Simulation summary

Rh (Fm-3m), randomly placed interstitial N atoms, 12.0 per 100 lattice sites, atoms at rest, averaged over directions | PBEsol + Kubo-Greenwood (remark: not checked against measurements) | residual resistivity 25.8 μΩ cm | residual resistivity per defect concentration 2.1 μΩ cm per % of sites
amorphous SiO2 of low density, one CO2 molecule, at one cell's bottleneck, in a ring of 9 Si and 9 O atoms, centred 2.83 Å from the nearest atom of the undisturbed glass, closest contact C to O 2.89 Å | PBE0-D3(BJ) on r2SCAN+rVV10 geometries (remark: not checked against measurements; the glass is a bond-switching model) | barrier to permeation (highest point of the easiest path through the glass, relative to the free gas) -0.16 eV | barrier to diffusion (highest point of the easiest path through the glass, relative to the lowest site) 0.24 eV
3-monolayer-thick MoSe2 film stacked as AbA CaC AbA, stacking listed bottom to top, anions in uppercase, symmetric dual-gate doping, electronic temperature 300 K, fixed atomic positions, step = top minus bottom vacuum potential, both extrapolated to the midplane between the outermost atoms | rev-vdW-DF2 with spin-orbit coupling (remark: the same calculation in r2SCAN+rVV10 missed its lab check) | electrostatic potential step with 3×10¹³ electrons per cm² 0.0 mV
a-InGaZnO4 at a low density of 5.24 g/cm³, In atom (bonded to 6 O; to 5 O without the defect; 2.73 Å from the defect) at interstitial H (charge -1; as a hydroxyl; nearest metals Ga at 2.6 Å, In at 2.7 Å, In at 2.7 Å, In at 2.9 Å and Zn at 3.0 Å) | HSE06 on r2SCAN geometries (remark: such values missed their lab check, which had only other elements; a learned potential made the glass; metals trap two of the electrons, and in HSE06 such forms are almost never as stable as charge +1; includes a lasting rearrangement of the glass; the sign means little, as η is near 1) | quadrupole coupling C_Q of ¹¹⁵In 178 MHz
interstitial fluorine in amorphous indium gallium oxide (In:Ga = 1:2), site where it relaxes to a fluoride ion in the -1 charge state, F coordinated to Ga (1.95 Å) and In (2.13 Å), Fermi level at the CBM, relative to ½F2 | DD-PBE0 (remark: a learned potential made the glass; not checked against measurements; one site in one model) | formation energy (charge -1) -3.42 eV
hydroxylated m-HfO2(-111) slab with 2.3 singly coordinated and 2.3 bridge-bonded OH groups per nm² of surface, surface Hf atom (bonded to 7 O, and to F of the adsorbate; 1.9 Å below the adsorbate-free surface's top heavy atom) beside reacted ClF3 (split into ClF2 (on Hf) and F (on Hf)), coverage = 0.76/nm2 | r2SCAN ΔSCF on r2SCAN+rVV10 geometries (remark: its lab check passed, but had no case like this; other products may be lower; less sure for a transition metal in a compound) | core-level Hf 4f7/2 binding-energy shift (relative to the substrate's own line) 0.61 eV | initial-state part of the Hf 4f7/2 shift (relative to the substrate's own line) 0.56 eV | final-state (screening) part of the Hf 4f7/2 shift (relative to the substrate's own line) 0.05 eV
gaseous NCO, name: the neutral radical of the isocyanato ligand | binary-encounter-Bethe (BEB) theory on Hartree-Fock orbitals with an ωB97M-V threshold (remark: not checked against measurements) | electron-impact ionization rate coefficient (Maxwellian electrons, kT = 2 eV) 2.1e-17 m³/s | electron-impact ionization rate coefficient (Maxwellian electrons, kT = 3 eV) 2.7e-16 m³/s | electron-impact ionization rate coefficient (Maxwellian electrons, kT = 5 eV) 2.6e-15 m³/s | electron-impact ionization rate coefficient (Maxwellian electrons, kT = 10 eV) 1.8e-14 m³/s
Ru adatom on single-layer 1T-HfS2 | HSE06+D3(BJ)//r2SCAN+rVV10 (remark: the same calculation in r2SCAN+rVV10 missed its lab check on metal adatoms) | adsorption energy from the free atom (negative if bound) -4.254 eV
aqueous Si–N cleavage of the Si(NH2)2(OH)-NHSiH3 cluster model of SiN_x with water as the reactant and NH3 as the promoter, associative attack at 1 molar etchant, with 3 more water molecules included explicitly | PBE0-D3(BJ)/SMD//B3LYP-D4 (remark: this method missed its lab check; ωB97M-V's Si-N barriers are far below those from measured etch rates) | Gibbs energy barrier at 25 °C (largest rise from the reactants or any minimum reached first) 50.9 kJ/mol | log10 of the Eyring rate per bond in s⁻¹ (25 °C, 1 mol/L of etchant) 3.9
hydroxylated α-Al2O3(0001), with 15.3 bridging OH per nm², C atom (in C4H10Al; bonded to 3 H and C; one of 2 alike) of the adsorbed product of the step O-H* + AlEt3 → O-AlEt2* + C2H6, coverage 0.73 per nm² | r2SCAN ΔSCF on r2SCAN+rVV10 geometries (remark: not checked against measurements; the product may have lower forms) | core-level C 1s binding-energy shift (relative to C bonded to 3 H and C in gaseous AlEt3) -1.57 eV | initial-state part of the C 1s shift (relative to C bonded to 3 H and C in gaseous AlEt3) -0.75 eV | final-state (screening) part of the C 1s shift (relative to C bonded to 3 H and C in gaseous AlEt3) -0.82 eV
Mo (Im-3m, #229), Sb_Mo at the 1/2⟨111⟩ screw dislocation, dislocation with b = 1/2⟨111⟩ lying along ⟨111⟩, defect–image distance 8.1 Å along the line | DFT-PBEsol (remark: the same calculation in r2SCAN missed its lab check in other metals) | binding energy to the dislocation (positive if they attract) 0.67 eV
gaseous Ag(allyl), name: (allyl)silver | ωB97M-V without VV10//ωB97X-D3(BJ) | dipole moment 3.15 D